Simulation summary

compound	space group	case	functional	remark	result
reaction Cu(dmap)* + O* → Cu(CH3N(CH3)CH2C(CH3)O)* + OH* on Cu(111)	-	dmap: 1-dimethylamino-2-propoxide	rev-vdW-DF2	this method missed its lab check	energy barrier measured from the isolated adsorbed reactants 1.02 eV
amorphous SiO2 with 4.1 OH/nm²	-	trimethylgallium adsorbed, 1.45 nm² periodic slab, gas held at 10 Pa	transition-state theory on optB88-vdW//r²SCAN+rVV10	not checked against measurements; one patch of a glass that a learned potential made; the slab has a lower form	log10 θ_eq of the intact molecule at 250 °C, neglecting reactions -7.4
a-Ga-Zn-O (Ga:Zn = 1:1) containing an F_i defect	-	charge -1, as a fluoride ion, with F bonded to Zn at 1.96 Å, Ga at 1.98 Å, Zn at 2.22 Å	r2SCAN meta-GGA	a learned potential made the glass	harmonic wavenumber of the highest localised defect vibration (host immobilised) 409 1/cm; Bader charge q_Bader of that F -0.79 e
cyclo-CH2CH2CH2CH2CHCH_ads at the Pt(111) surface	-	-	RPBE//rev-vdW-DF2	the same calculation in rev-vdW-DF2 missed its lab check	ΔE_ads (negative for stable adsorption) -0.24 eV; ΔE_form (ref. CH4(g) and H2(g)) 5.78 eV
alpha-AlF3 (01-12) slab with one surplus AlF3 formula unit on the surface	-	reaction Al* + 3 F* + Zn(C2H5)2(g) → AlF2(C2H5)(g) + ZnF(C2H5)(g) at the added Al atom (originally bonded to 5 F), lateral cell area of 1.92 nm²	rev-vdW-DF2//r²SCAN+rVV10	r2SCAN+rVV10 missed its lab check on which materials etch	energy change of the overall reaction per etched atom 3.34 eV
amorphous InGaZnO_x (In/Ga/Zn molar ratio 1/3/6)	-	O atom (bonded to 1 Ga and 2 Zn at 1.79 to 1.97 Å) (the lower in coupling of 2 such), quenched structure 2, no defects	HSE06 on r²SCAN geometries	such values missed their lab check; a learned potential made the glass	¹⁷O C_Q -5.26 MHz
Ni2Si	Pnma	O in an interstitial position	DFT (PBEsol)	not checked against measurements	relative formation energy of O (most stable site = 0) under extreme Ni-rich conditions, at which a native defect forms at no energy cost 0.00 eV; relative formation energy of O (most stable site = 0) under extreme Si-rich conditions, at which a native defect forms at no energy cost 0.87 eV; formation energy relative to the most stable O site, at the midpoint of the chemical potential range 0.33 eV
gas-phase reaction CH3C(CH3)NC(CH3)O → CH3C(CH3)NH + CH2CO	-	-	CCSD(T)//PBE0-D3(BJ)	not checked against measurements	heat of reaction, ΔH, at 298 K 121.3 kJ mol⁻¹
amorphous InGaZnO_x (In/Ga/Zn molar ratio 1/3/2)	-	Zn atom (bonded to 4 O at 1.91 to 2.42 Å), quenched structure 5, no defects	LAK on r²SCAN geometries	such values missed their lab check; a learned potential made the glass	⁶⁷Zn NMR quadrupolar coupling parameter C_Q 38.8 MHz
Cl on O's site in amorphous In-Ga oxide (In:Ga = 1:2)	-	at an O site originally bonded to Ga at 1.82 Å, In at 2.10 Å, In at 2.21 Å	HISS	a learned potential made the glass; not checked against measurements; one site in one model; includes a lasting rearrangement of the glass	(+/−) level's depth below the conduction band minimum -0.29 eV
CH2CCO* dissociation into CH2C* and CO* on Rh(111)	-	-	RPBE//rev-vdW-DF2	-	forward activation barrier from the adsorbed reactant 0.21 eV; E_a,app (from the gas-phase reactant) -1.86 eV
β-ZrF4(100)	-	ligand transfer F* + GeCl4 → Cl* + GeFCl3, which hands Cl to a top Zr atom (originally bonded to 6 F), 1.54 nm² cell	HSE06-D3(BJ)//r²SCAN+rVV10	r2SCAN+rVV10 missed its lab check on barriers	E_a from the adsorbed state 0.74 eV; apparent activation barrier relative to the separated reactants 0.16 eV; activation energy of the reverse reaction, measured from the adsorbed products 0.43 eV; max_(i<j) (E_j − E_i) along the reaction path, including desorption 0.93 eV
2H-MoS2 (P63/mmc) with Re on 12.5% of the Mo sites (2.3×10²¹ cm⁻³)	-	bulk layered crystal, periodic array of neutral dopants, at the undoped r2SCAN+rVV10 lattice, no spin-orbit coupling	r²SCAN on r²SCAN+rVV10 geometries	the same calculation in HSE06 missed its lab check	Drude effective mass of the dopant-free host with as many conduction electrons, modelled with rigid bands 0.809 m_0; unscreened intraband plasma energy ħω_p of the dopant-free host with the Fermi level rigidly shifted to the same electron density 1.98 eV
hydroxylated α-Al2O3(0001), with 15.3 bridging OH per nm²	-	band of the bend of CH bonded to two C and Hf (mixed with the C-C stretch of CH bonded to two C and Hf; the highest in wavenumber of 8 such; one mode per cell) at the reacting site after the step O-H* + Hf(MeCp)2Me(OMe) → O-Hf(MeCp)2(OMe)* + CH4, 1.4 nm² cell	r²SCAN+rVV10	not checked against measurements; the product may have lower forms	infrared intensity I_⊥ (per cell, field perpendicular to the surface plane) 0.0 km/mol
reaction NbCl5(PH3)(g) + e⁻ → NbCl5⁻(g) + PH3⁺(g) + e⁻	-	-	B2GP-PLYP-D3(BJ)//ωB97X-D3(BJ)	not checked against measurements	minimum energy thermochemically required for the reaction at 0 K 7.31 eV
decomposition of chemisorbed or physisorbed CHOH to surface-bound COH and H on Ni/Si-terminated NiSi(111)	-	-	harmonic transition-state theory on rev-vdW-DF2	this method missed its lab check on barriers	log10 k_f(200 °C) in s⁻¹ 4.3; log10 k_f(300 °C) in s⁻¹ 6.0; log10 k_f(400 °C) in s⁻¹ 7.1; base-10 logarithm of the per-site reverse rate constant in s⁻¹ at 300 °C and unit coverages 6.0
amorphous Zn2SiO4	-	reaction Si-O + H2O → Si-OH + H-O of one molecule with one Si-O bond, at one 1.6 Å bond picked for a low transition state, with the attacked Si bonded to 4 O, and the leaving O to 1 Si and 1 Zn at an angle of 109° to the bond	r²SCAN+rVV10	a learned potential made the glass; other bonds change too; the highest of 2 saddles	ZPE of the transition state minus that of the free gas and the empty glass 0.09 eV
CsCl-type LaZn	Pm-3m	relaxed using the r2SCAN functional	r2SCAN meta-GGA	the lattice has imaginary phonons at 295 K in one or more functionals	ρ₀ × λ, isotropic constant electron mean free path 12.1 ×10⁻¹⁶ Ω m²
vacuum-separated ZrO2 (011) slab containing 8 cation planes and constructed from the non-centrosymmetric orthorhombic structure (space group Pca2_1)	-	polar axis [001], HCl-covered surfaces (3 HCl/38 Å² each)	r²SCAN on r²SCAN+rVV10 geometries	not checked against measurements; includes the effect of the field from its faces' net charge; it may have no barrier to the lower form; rough, as the bare film leaves this phase; only metastable	mean HCl uptake energy per molecule, relative to the adsorbate-free film (negative if downhill) -1.031 eV
clean TiN(100) surface after addition of 1.4 Cl/nm²	-	recoil ejection of Cl from the surface, Cl knocked outward at 0° to the surface normal, no atom higher, 1 Cl-Ti bond to the substrate, 0.71 nm² supercell at 0 K	r²SCAN molecular dynamics	not checked against measurements	estimated outward kinetic energy E_k retained by the chlorine atom after ejection by a recoil of 6.639 eV 2.27 eV
cleavage of the Si–Cl bond in SiCl(OH)2-Cl by aqueous HF	-	3 additional explicit waters, etchant concentration 1 mol/L, direct mechanism with no adduct formation, alternative to the lowest-energy path located	r²SCAN-D4/SMD//B3LYP-D4	this method missed its lab check	largest free energy barrier at 25 °C measured from the reactants or any preceding minimum 48.0 kJ mol⁻¹
the reaction AlCl3F* → AlCl2F* + Cl* on Al-terminated Al3Ti(110)	-	-	optB88-vdW//rev-vdW-DF2	this method puts whole depositions too far uphill	ΔE_rxn (species adsorbed separately) -0.27 eV
Si vacancy near the interface of pseudomorphic Si0.75Ge0.25 on Si(001)	-	0.7 Å deep in Si0.75Ge0.25 from interface 1, site coordinated by 1 Ge and 3 Si	HISS	one site in one model; shallow levels aren't counted	stable defect charge at E_F − E_V = 0, with E_V that of Si0.75Ge0.25 1 e; thermodynamically stable charge state at E_F = E_CBM in Si0.75Ge0.25 -2 e
SiN* → N* + Si* on Ru(0001)	-	-	RPBE//rev-vdW-DF2	-	forward activation barrier from the adsorbed reactant 0.34 eV